WMoO6 (P21/m), P21/m order with 0% unlike pairs by PBE (remark: doubtful: it includes the strain energy of another functional's geometry) -> formation energy -1.98 eV/atom
monoclinic ordered Na<sub>0.5</sub>Li<sub>0.5</sub>MoO<sub>2</sub> (C2/m) by PBE (remark: doubtful: it includes the strain energy of another functional's geometry) -> formation energy -1.80 eV/atom